According to PBEsol (partly with r²SCAN force constants) + T-matrix and Boltzmann transport, C(N) in BN (#216) (charge -1, defect conc. 1E20 cm-3, w/o free-carrier scattering) (remark: the same calculation in r2SCAN missed its lab check on dopants that give free carriers; the defect's scattering is probably a little low) has a mean phonon-defect scattering rate at 3 THz (force-constant perturbation only) of 0.0011 ns⁻¹, a mean phonon-defect scattering rate at 4 THz (force-constant perturbation only) of 0.0043 ns⁻¹, a mean phonon-defect scattering rate at 6 THz (force-constant perturbation only) of 0.027 ns⁻¹, a mean phonon-defect scattering rate at 8 THz (force-constant perturbation only) of 0.095 ns⁻¹, a mean phonon-defect scattering rate at 12 THz (force-constant perturbation only) of 0.56 ns⁻¹ and a mean phonon-defect scattering rate at 16 THz (force-constant perturbation only) of 2.9 ns⁻¹.

At the HSE06 (relaxed in HSE06) level, interstitial hydrogen in amorphous gallium zinc oxide (Ga:Zn = 5:1) (S6 (174-atom structural model)) (remark: a learned potential made the glass; not checked against measurements; the RPA puts such levels lower in energy) shows a thermodynamic transition level (+1/-1) below E_C (most favorable site per charge state, only hydride configurations at q = -1) of -0.45 eV and a trap depth below E_C of the (+1/-1) level, with the energetically preferred site taken for each charge of -0.31 eV.

According to r²SCAN + Boltzmann transport with a constant mean free path, PtScGe (#62) (r2SCAN cell and atomic positions, with c > a > b) (remark: this method missed its lab check; so anisotropic that a polycrystal's value can lie far from the mean) has an ordinary Hall coefficient R_0 at 295 K in a weak field parallel to a (negative for electron-like carriers) of 3.35 ×10⁻¹⁰ m³/C, an ordinary R_H at 295 K (H ∥ b, low-field limit, negative if electron-like) of 2.22 ×10⁻¹⁰ m³/C, an ordinary part of the weak-field Hall coefficient at 295 K for H//c (R_H < 0 if electron-like) of 2.00 ×10⁻¹⁰ m³/C and a directionally averaged low-field Hall coefficient R_0 at T = 295 K of 2.52 ×10⁻¹⁰ m³/C.

According to r²SCAN with half a core hole, an O atom (neighbours Ga at 2.02 Å (which has 5 O), In at 2.07 Å (5 O), In at 2.10 Å (5 O)) in non-crystalline In-Ga oxide of metal composition In:Ga = 1:1 (quenched sample no. 1, free of defects, convolved with a 1 eV broadening function, energies calibrated on the observed peak of ZnO) (remark: such values missed their lab check; a learned potential made the glass) has a photon energy at which the O K-edge absorption cross section first reaches 0.25 Mb of 530.73 eV, a center of gravity of the O K-edge absorption from 528 to 548 eV of 538.54 eV, an O K-edge XAS peak position (1st of 5 peaks) of 533.2 eV, an E_peak (O K-edge XAS, 2nd of 5 peaks) of 535.1 eV, an O K-edge XAS peak energy E_peak (3rd of 5) of 537.4 eV and an oxygen K-edge absorption peak energy (4th of 5 peaks) of 539.3 eV.

At the DFT-r2SCAN level, Os on Si's site in β-Si3N4 (P63/m) (charge 0) shows a net Bader charge of one nitrogen atom located 1.9 Å from the centre of the defect of -1.83 e, a q_Bader(N) averaged over 3 atoms 2.0 Å from the defect center of -1.95 e, a net Bader charge of one nitrogen atom located 2.6 Å from the centre of the defect of -2.25 e, a net Bader charge of one silicon atom located 2.8 Å from the centre of the defect of 3.08 e, a q_Bader(Si) averaged over 4 atoms 3.0 Å from the defect center of 3.08 e and a net Bader charge of one silicon atom located 3.1 Å from the centre of the defect of 3.09 e.

According to DFT-HSE06, Fe on Sn's site in rutile SnO2 (P42/mnm) (charge +1, spin 3/2, about D2h symmetry, nucleus: Sn with 6 O at 2.05 to 2.15 Å, 3.72 Å from the atom with the most spin, mean of 4 alike) (remark: the ground state is unsure) has a site spin magnetisation (Voronoi-cell integration) of 0.002 electrons, an atomic s spin population ρ_s (PAW sphere) of 0.002 electrons, a p-orbital spin population in the atom's PAW sphere of 0.001 electrons and an integrated d spin density inside the atomic PAW sphere of -0.001 electrons.

At the r²SCAN+rVV10//rev-vdW-DF2 level, the reaction Ru(chd)(CO)3* → Ru(chd)(CO)2* + CO* on Ru(0001) precovered with 1.3 chd per nm² (1.59 nm² cell, chd: 1,3-cyclohexadiene) (remark: the same calculation in rev-vdW-DF2 missed its lab check on clean surfaces' barriers; the search may have missed a lower arrangement of the layer) shows an E_TS − E_IS, with the adsorbed reactant as initial state of 0.56 eV, a transition-state energy referenced to the vapor-phase reactant of -3.79 eV and a transition-state destabilisation relative to the clean surface, both energies referenced to the gas (positive = less stable) of 0.37 eV.

According to ωB97M-V//ωB97X-D3(BJ), gaseous AlH(OH2) (name: aquahydridoaluminium) (remark: not checked against measurements; a structure keeps a stray imaginary mode) has an ionisation energy (vertical) of 7.10 eV, an adiabatic ionisation energy of 6.88 eV and an AEA (anion consists of loosely bound fragments) of 0.08 eV.

At the r²SCAN+rVV10 level, the reaction nPrCOOH → C4H7O2* + H* (by O-H scission, opening one of the surface's Si-O bonds; nPrCOOH = butanoic acid) on methylated amorphous SiO2 with 2.8 Si-CH3/nm² and 1.4 OH/nm² (model of SiOCH) (slab cell with a surface area of 1.45 nm²) (remark: one patch of a glass that a learned potential made; the slab may have a lower form) shows a Bader charge on the reacting Si atom in the transition state of 3.35 e and a Bader charge on the reacting H atom in the transition state of 0.65 e.

At the r²SCAN+rVV10//PBE0-D3(BJ) level, the gas-phase reaction SiH2Cl2 → SiH2Cl + Cl (remark: not checked against measurements) shows a ΔH_rxn at 298 K of 451.6 kJ/mol.

According to r²SCAN+rVV10, one Kr atom in amorphous phase of Al2O3 (transition state at the bottleneck of one cell, ring of 6 Al and 6 O atoms, centered 1.17 Å from the nearest atom of the unperturbed glass, shortest Kr–Al distance 2.39 Å) (remark: a learned potential made the glass; bonds of the glass change; a lower path may be missing) has a harmonic vibrational frequency of the guest's highest mode with the glass atoms frozen of 270 1/cm and a 2nd highest harmonic frequency from the guest-only partial Hessian of 160 1/cm.

At the DFT-r2SCAN level, a Si vacancy with added 2 H near the interface of SiO2 on Si(001) (model 3) (Si side of interface 1, d = 3.4 Å) (remark: one site in one model; shallow levels aren't counted) shows a stable charge state q for E_F = E_V (Si) of 0.00 e and a defect charge state with the Fermi level at the Si conduction band edge of -1 e.

According to r²SCAN+rVV10, a rutile cell of 8 TiO2 formula units in which 2 Sc and 2 Ta occupy Ti sites (lowest arrangement found, stress-free, space group Imma, the ideal rutile cell's axes a ≤ b) (remark: not checked against measurements; functionals disagree on whether it's polar; undoped rutile TiO2 comes out much too soft; includes local shifts around the defects) has a point-charge polarization with formal ionic charges of 0.0 μC/cm².

According to harmonic transition-state theory on rev-vdW-DF2, splitting of CH2N(CH2)NH2* into co-products CH2NCH2* and NH2* on the (111) face of iridium (remark: this method missed its lab check on barriers) has a decadic logarithm of the forward rate coefficient in s⁻¹ at 200 °C of 3.9, a decadic logarithm of the forward rate coefficient in s⁻¹ at 300 °C of 5.9, a decadic logarithm of the forward rate coefficient in s⁻¹ at 400 °C of 7.3 and a log10 of the reverse reaction rate per site in s⁻¹ at unit coverages and 300 °C of -0.8.

At the r²SCAN+rVV10 level, an orthorhombic (Pca2_1) Hf0.5Zr0.5O2(111) ferroelectric capacitor with Ru(0001) electrodes at zero bias (6 cation planes thick, ordered alloy, hcp Ru strained to fit the film, abrupt single-domain model, polarization counted from cubic fluorite, with 1/2 O removed for each outermost cation at its top interface, polarized toward the top interface, planes counted from the interface that the polarization points away from) (remark: not checked against measurements) shows an out-of-plane polar cation–anion displacement in cation layer 1 of 0.14 angstrom, an out-of-plane polar cation–anion displacement in cation layer 2 of 0.16 angstrom, an out-of-plane polar cation–anion displacement in cation layer 3 of 0.16 angstrom, an out-of-plane polar cation–anion displacement in cation layer 4 of 0.15 angstrom and an out-of-plane polar cation–anion displacement in cation layer 5 of 0.15 angstrom.

At the RPBE ΔSCF on r²SCAN+rVV10 geometries level, a C atom (bonded to 3 H and C) of intact adsorbed EtOH on Mo(110) with half a monolayer of O adsorbed at three-fold hollows in a (2×1) pattern (adsorption density 0.89 nm⁻²) (remark: not checked against measurements; the hole is probably overscreened in this small cell) shows a core-level C 1s binding-energy shift (relative to C bonded to 3 H and C in gaseous EtOH, after adding the adsorbate-free surface's work function) of 0.07 eV.

At the r²SCAN-D4/SMD//B3LYP-D4 level, aqueous Ti-O scission with H2PO4⁻ as the etching species (Ti(OH)3-OTi(OH)3 cluster for TiO2) (3 additional explicit water molecules, 1 M etchant, pathway in which the metal first binds the incoming group) (remark: this method missed its lab check; the metal has fewer neighbors than in many solids, so may react far more easily than its film; the metal may hold too few waters; ωB97M-V's barriers on metals are below measured ones; forms with a further bridge, which can be much lower, were left out) shows a Gibbs free energy barrier at 25 °C (largest rise from the reactants or any preceding minimum) of 51.9 kJ/mol and a common logarithm of the transition-state theory (TST) rate per bond per second in 1 molar etchant at 25 °C of 3.7.

At the RPBE level, WSi2 (I4/mmm) (C11b structure, in biaxial tension in (001), equal strains in the plane, free along its normal) (remark: not checked against measurements; in r2SCAN an instability sets in before the peak) shows an ideal biaxial tensile strength σ_id (first peak in true stress) of 34.9 GPa and an engineering strain at the ideal biaxial strength of 16 %.

According to RPBE on rescaled r²SCAN geometries, the W-N pair (W on Cu's site and interstitial N) in Cu (Fm-3m) (108-site supercell) (remark: not checked against measurements; only an order of magnitude, with no vibrational entropy) has a log₁₀ K_eq for the pairing reaction X + Y ⇌ XY at 100 °C (dilute limit, concentrations normalized per host atom) of 19.9 and a log₁₀ K_eq for the pairing reaction X + Y ⇌ XY at 400 °C (dilute limit, concentrations normalized per host atom) of 11.4.

At the BEEF-vdW on rev-vdW-DF2 geometries level, an ordered monolayer of the carboxylic acid C3H6O2 (R-COOH → RCOO* + H*, R = ethyl, H* on a surface anion) on TiO2 (anatase, (101) surface, no adsorbates) (Γ = 5.17 molecules nm⁻², 2/cell) (remark: not checked against measurements; protons moved, so the layer isn't quite the equation's product) shows a ΔE_rxn per molecule (vs uncoated surface + gas, negative if favourable) of -1.01 eV.

At the DFT-r2SCAN level, a Ga atom (bonded to 4 O; 3.51 Å from the defect) at an O vacancy holding one H (charge -1; as H on metal; the missing O was bonded to 1 Ga and 2 Zn; nearest metals Ga at 1.8 Å, Zn at 2.1 Å, Zn at 2.6 Å, In at 2.9 Å and Ga at 3.1 Å) in a-InGaZnO4 at a low density of 5.53 g/cm³ (remark: such values missed their lab check; a learned potential made the glass; the structure isn't a minimum in HSE06; it may ionize in a larger cell; metals trap two of the electrons, and in HSE06 such forms are almost never as stable as charge +1; includes a lasting rearrangement of the glass) shows a ⁷¹Ga quadrupole coupling constant (C_Q) of -20.4 MHz and an electric field gradient asymmetry parameter of 0.42.

At the ωB97M-V//ωB97X-D3(BJ) level, gaseous PtF2⁺ (cation of: platinum difluoride) shows a spin multiplicity of the lowest electronic state of 4.

According to ωB97M-V without VV10//ωB97X-D3(BJ), gaseous Ta(NEt)Br3 (name: tribromo(ethylimido)tantalum) (remark: not checked against measurements) has an α_iso (static, electronic) of 20.8 Å^3.

At the r²SCAN+rVV10 level, the reaction H(g) + Cl* → HCl(g) (abstraction by a radical) at a surface Ge atom on Cl-covered Ge(110) (lateral cell area of 1.36 nm²) (remark: not checked against measurements; includes the strain of a crowded layer) shows a reactant adsorption energy (negative if bound) of -0.11 eV, a reaction energy from separated reactants to separated products of -1.42 eV, an energy change from separated reactants to products still adsorbed on the surface of -1.73 eV and a desorption energy of the gaseous product of 0.31 eV.